| formula | space group | method | remark | formation energy [eV/atom] |
|---|---|---|---|---|
| hexagonal As1 Au1 Ca1 | P6̄m2 | SCAN+rVV10 | - | -1.05 |
| Cs2MgPb | Cmcm | PBEsol+D3(BJ) | doubtful: it includes the strain energy of another functional's geometry | -0.13 |
| tetragonal As1 Fe2 Ni9 | P4/mmm | GGA-PBEsol | - | -0.12 |
| tetragonal F2 O2 Pb2 Pt1 | I4/mmm | r²SCAN | - | -1.47 |
| tetragonal C1 Cr2 La2 Si2 | I4/mmm | r2SCAN+rVV10 | - | -0.40 |
| monoclinic S1 Se7 Sn3 Zr1 | Cm | MACE-MPA-0 (machine-learned potential) | doubtful: it includes the strain energy of another functional's geometry | -0.58 |
| rhombohedral As1 La1 Sb1 Y1 | R3m | MS0 | - | -1.46 |
| monoclinic Al3 Ga1 N3 Sb1 | Cm | GGA-PBEsol | - | -0.60 |